We ran PBEsol on LaPrZn6Si4 [P6/mmm] and found that its density ρ is 6.287 g/cm^3, its mean nearest-neighbor separation is 2.648 Å, its length of lattice vector a is 5.460 Å, its lattice parameter c is 8.026 Å, its average distance between La and its 18 nearest neighbours is 3.314 Å and its average distance between Pr and its 18 nearest neighbours is 3.305 Å.

We ran PBE on BiTaTe4 [Pmn21] (remark: doubtful: it includes the strain energy of another functional's geometry) and found that its E_form is -0.16 eV per atom.

When a neutral W vacancy (V_{W}) (site 3 of 4) in ordered WSe1.75Te0.25 [P3m1] (vs. pure elements, 36 atoms/cell) is calculated with rev-vdW-DF2, the formation enthalpy is 4.73 eV.

When LiInO2 [I41/amd] is calculated with PBEsol, the E_form is -1.81 eV per atom.

We ran optB88-vdW on a (001) film of LiTiO2 (about 8 Å thick, with indium in place of the outermost titanium) and found that its average DOS within approximately ±0.2 eV of the Fermi level is 0.218 states/eV per atom.

When Ta2Se [P4/nmm] is calculated with optB88-vdW, the average DOS within approximately ±0.4 eV of the Fermi level is 0.551 states/eV per atom.

When the (001) surface of Ruddlesden-Popper Ba2PbO4 [I4/mmm] (19.9 Å film) is calculated with PBE+D3(BJ) (remark: doubtful: it includes the strain energy of another functional's geometry), the surface energy is 0.73 J/m2.

When Sc2InN3 [C2/m] is calculated with PBE, the length of lattice vector a is 16.78 Å, the lattice constant b is 3.253 Å and the lattice parameter c is 5.596 Å.

We ran vdW-DF on Si at the Ge position (Si_{Ge}) in Mg2TiGeO6 [R3] (sublattice concentration 1/4) (remark: doubtful: it includes the strain energy of another functional's geometry) and found that its energy of substitution is -3.00 eV.

When Na2ThF6 [P-62m] is calculated with r²SCAN+D4 (remark: doubtful: it includes the strain energy of another functional's geometry), the E_form is -3.86 eV per atom.

When WMoSe2Te2 [P-6m2] is calculated with HSE03, the theoretical max. energy gap near E_F is 0.470 eV and the theoretical energy gap between occupied and unoccupied states is 0.470 eV.

When hexagonal yttrium(III) oxide [P-3m1] is calculated with PBE0@PBE, the theoretical band gap is 6.67 eV. In experiments on Y2O3 (Ia-3), the band gap is 5.6 eV (approximate value).

When a neutral As vacancy (V_{As}) (site 2 of 5) in ordered Ga0.8Al0.2As [Cm] (30 atoms per supercell) is calculated with PBE, the mean radial shift ⟨Δr⟩ of the defect's first neighbours (negative if inward) is -0.245 Å and the maximum change in position of a host atom is 0.552 Å.

When a (0001)-oriented surface of α-quartz silicon dioxide [P3_121] (d_slab = 5.5 Å) is calculated with PBEsol, the surface energy is 2.39 J/m2. Experimentally, SiO2 (quartz, P3121) has a mean surface energy of 0.78 J/m² (powder).

When Mg2Zn2Br3Cl5 [P1] is calculated with PBE+D3(BJ), the mixing energy relative to MgZnCl4 and MgZnBr4 in the C2/m structure is 7.809 meV per atom.

When LiAgS [F-43m] is calculated with PBE, the volume is 18.1 Å³/atom.